{"compound": "HfS2 in space group P-3m1 doped to 3.1×10²⁰ cm⁻³ with Nb on the Hf sublattice (2.08% of sites)", "system": "bulk layered crystal, periodic array of neutral dopants, at the undoped r2SCAN+rVV10 lattice, site symmetry 2/m, no spin-orbit coupling", "method": "TASK on r2SCAN+rVV10 geometries", "remark": "not checked against measurements; another form is close in energy, and other methods may prefer it", "shift on doping of the lowest level into which the conduction band edge splits (minority spin) [eV]": -0.121, "spectral weight of the lowest level into which the conduction band edge splits (minority spin) [%]": 34, "shift on doping of the second-lowest level into which the conduction band edge splits (minority spin) [eV]": -0.016, "spectral weight of the second-lowest level into which the conduction band edge splits (minority spin) [%]": 32, "shift on doping of the third-lowest level into which the conduction band edge splits (minority spin) [eV]": 0.052, "spectral weight of the third-lowest level into which the conduction band edge splits (minority spin) [%]": 29}